Formula & Space group & System & Functional & Result \\
\hline
GaAlO3 & R3c & interstitial F & the study of a defect (r2SCAN, against HSE06's band edges) & defect formation energy (DFE) with E_F at the center of the band gap, under defect-favoring growth conditions 4.65 eV; interstitial incorporation energy of fluorine from its elemental phase, with the Fermi level at the centre of the band gap 1.69 eV \\
monoclinic LiGa2ZrTa3O13 & P21, No. 4 & H_i defect & the study of a defect (r2SCAN, against HSE06's band edges) & defect formation energy (DFE) with E_F at the center of the band gap, under defect-favoring growth conditions -0.35 eV \\
hexagonal NaBC & P-6m2, No. 187 & H_i defect & the study of a defect (r2SCAN, against HSE06's band edges) & defect formation energy (DFE) with E_F at the center of the band gap, under defect-favoring growth conditions 2.12 eV \\
orthorhombic ordered Ga0.5Al0.5Sb & Pmm2, No. 25 & H_i defect & the study of a defect (r2SCAN, against HSE06's band edges) & defect formation energy (DFE) with E_F at the center of the band gap, under defect-favoring growth conditions 1.69 eV \\
rhombohedral Sc6TeO12 & R-3, No. 148 & Mg_Sc defect & the study of a defect (r2SCAN, against HSE06's band edges, with one trapped carrier's self-interaction removed) & defect formation energy (DFE) with E_F at the center of the band gap, under defect-favoring growth conditions 0.25 eV \\
Ag2CdGeTe4 & I-4 & interstitial H & the study of a defect (r2SCAN+rVV10, against HSE06's band edges) & defect formation energy (DFE) with E_F at the center of the band gap, under defect-favoring growth conditions 1.59 eV \\
tetragonal ordered In0.25Al0.75Sb & I-42m, No. 121 & H_i defect & the study of a defect (r2SCAN, against HSE06's band edges) & defect formation energy (DFE) with E_F at the center of the band gap, under defect-favoring growth conditions 1.76 eV \\
tetragonal ordered BeSe0.75S0.25 & I-42m, No. 121 & As_Se defect & the study of a defect (r2SCAN, against HSE06's band edges, with one trapped carrier's self-interaction removed) & defect formation energy (DFE) with E_F at the center of the band gap, under defect-favoring growth conditions 0.71 eV \\
orthorhombic Zn2AlPN4 & Pmn21, No. 31 & Fe_Al defect & the study of a defect (r2SCAN, against HSE06's band edges) & defect formation energy (DFE) with E_F at the center of the band gap, under defect-favoring growth conditions 1.24 eV \\
NaAgMgSnO4 & P21/c & Pd on Ag's site & the study of a defect (r2SCAN+rVV10, against HSE06's band edges) & defect formation energy (DFE) with E_F at the center of the band gap, under defect-favoring growth conditions 1.24 eV \\
spinel Cd2SiO4 & - & H_i defect & the study of a defect (r2SCAN, against HSE06's band edges) & defect formation energy (DFE) with E_F at the center of the band gap, under defect-favoring growth conditions 0.01 eV \\
tetragonal KBa5(BO3)3Te & I4/mcm, No. 140 & H_i defect & the study of a defect (r2SCAN, against HSE06's band edges) & defect formation energy (DFE) with E_F at the center of the band gap, under defect-favoring growth conditions 0.95 eV \\
orthorhombic Cu2SiTe3 & Cmc21, No. 36 & H_i defect & the study of a defect (r2SCAN, against HSE06's band edges) & defect formation energy (DFE) with E_F at the center of the band gap, under defect-favoring growth conditions 1.18 eV \\
tetragonal B2AsP & P-4m2, No. 115 & H_i defect & the study of a defect (r2SCAN+rVV10, against HSE06's band edges) & defect formation energy (DFE) with E_F at the center of the band gap, under defect-favoring growth conditions 3.00 eV \\
tetragonal Zn2GeSiAs4 & I-4, No. 82 & H_i defect & the study of a defect (r2SCAN+rVV10, against HSE06's band edges) & defect formation energy (DFE) with E_F at the center of the band gap, under defect-favoring growth conditions 1.92 eV \\
trigonal HgMo2Se4 & P-3m1, No. 164 & H_i defect & the study of a defect (r2SCAN+rVV10, against HSE06's band edges) & defect formation energy (DFE) with E_F at the center of the band gap, under defect-favoring growth conditions 1.68 eV \\
tetragonal Hf3TiSi4O16 & P-4m2, No. 115 & H_i defect & the study of a defect (r2SCAN, against HSE06's band edges, with one trapped carrier's self-interaction removed) & defect formation energy (DFE) with E_F at the center of the band gap, under defect-favoring growth conditions 0.07 eV \\
chalcopyrite AgAlS2 & - & P_S defect & the study of a defect (r2SCAN+rVV10, against HSE06's band edges) & defect formation energy (DFE) with E_F at the center of the band gap, under defect-favoring growth conditions 1.31 eV \\
orthorhombic CaHf2SiO7 & Cmcm, No. 63 & Cl_i defect & the study of a defect (r2SCAN, against HSE06's band edges) & defect formation energy (DFE) with E_F at the center of the band gap, under defect-favoring growth conditions 6.95 eV; interstitial incorporation energy of chlorine from its elemental phase, with the Fermi level at the centre of the band gap 5.75 eV \\
triclinic NbTe2I2 & P-1, No. 2 & H_i defect & the study of a defect (r2SCAN+rVV10, against HSE06's band edges) & defect formation energy (DFE) with E_F at the center of the band gap, under defect-favoring growth conditions 1.63 eV; formation energy of H_i⁺ at the VBM 1.45 eV \\
rhombohedral Y2CBr2 & R-3m, No. 166 & H_i defect & the study of a defect (r2SCAN+rVV10, against HSE06's band edges) & defect formation energy (DFE) with E_F at the center of the band gap, under defect-favoring growth conditions -0.14 eV \\
monoclinic Cu2ZnSiSe3S & Cm, No. 8 & As_Se defect & the study of a defect (r2SCAN, against HSE06's band edges) & defect formation energy (DFE) with E_F at the center of the band gap, under defect-favoring growth conditions 0.64 eV \\
Cu3PSe2S2 & Pc & interstitial H & the study of a defect (r2SCAN, against HSE06's band edges) & defect formation energy (DFE) with E_F at the center of the band gap, under defect-favoring growth conditions 1.76 eV \\
monoclinic Cu2CdGeTeSe3 & Cm, No. 8 & H_i defect & the study of a defect (r2SCAN+rVV10, against HSE06's band edges) & defect formation energy (DFE) with E_F at the center of the band gap, under defect-favoring growth conditions 1.62 eV \\
hexagonal P3O6N & P-62c, No. 190 & H_i defect & the study of a defect (r2SCAN, against HSE06's band edges, with one trapped carrier's self-interaction removed) & defect formation energy (DFE) with E_F at the center of the band gap, under defect-favoring growth conditions 0.81 eV \\
orthorhombic CdBe4Te5 & Pmn21, No. 31 & H_i defect & the study of a defect (r2SCAN, against HSE06's band edges) & defect formation energy (DFE) with E_F at the center of the band gap, under defect-favoring growth conditions 1.44 eV \\
Sr3Po2Br2 & R-3m & Rb on Sr's site & the study of a defect (r2SCAN+rVV10, against HSE06's band edges, with one trapped carrier's self-interaction removed) & defect formation energy (DFE) with E_F at the center of the band gap, under defect-favoring growth conditions 0.39 eV \\
LaZnPO & P4/nmm & interstitial H & the study of a defect (r2SCAN, against HSE06's band edges) & defect formation energy (DFE) with E_F at the center of the band gap, under defect-favoring growth conditions 1.36 eV; formation energy of H_i⁺ at the VBM 0.65 eV \\
BaCdSiTe4 & Ama2 & Cd vacancy & the study of a defect (r2SCAN+rVV10, against HSE06's band edges, with one trapped carrier's self-interaction removed) & defect formation energy (DFE) with E_F at the center of the band gap, under defect-favoring growth conditions 1.39 eV \\
monoclinic LaTaO4 & - & V_O defect & the study of a defect (r2SCAN, against HSE06's band edges) & defect formation energy (DFE) with E_F at the center of the band gap, under defect-favoring growth conditions -1.43 eV \\
rhombohedral CaHfO3 & R3c, No. 161 & Cl_i defect & the study of a defect (r2SCAN, against HSE06's band edges) & defect formation energy (DFE) with E_F at the center of the band gap, under defect-favoring growth conditions 3.56 eV; interstitial incorporation energy of chlorine from its elemental phase, with the Fermi level at the centre of the band gap 2.29 eV \\
wurtzite ZnS & P63mc & Ag on Zn's site & the study of a defect (r2SCAN, against HSE06's band edges, with one trapped carrier's self-interaction removed) & defect formation energy (DFE) with E_F at the center of the band gap, under defect-favoring growth conditions 0.17 eV \\